HSE06 on r2SCAN geometries run on amorphous ternary oxide containing indium and zinc in a mole ratio of 1 to 5, O atom (bonded to 4 Zn; 2.69 Å from the defect) at interstitial H (charge -1; as H on metal; nearest metals Zn at 1.6 Å, Zn at 1.9 Å, Zn at 2.1 Å, Zn at 3.0 Å and Zn at 3.1 Å) (remark: such values missed their lab check; a learned potential made the glass; usually not the lowest form at this charge) finished: C_Q(¹⁷O) = 2.34 MHz
HSE06 on r2SCAN geometries run on amorphous In-Ga oxide (In:Ga = 1:1), O atom (bonded to 3 In and 1 Ga; 3.33 Å from the defect) at an O vacancy holding two H (charge +2; as one H on metal and a hydroxyl; the missing O was bonded to 3 In and 1 Ga; nearest metals In at 2.0 Å, In at 2.2 Å, Ga at 2.4 Å, In at 2.8 Å and In at 3.8 Å) (remark: such values missed their lab check; a learned potential made the glass) finished: C_Q(¹⁷O) = -2.53 MHz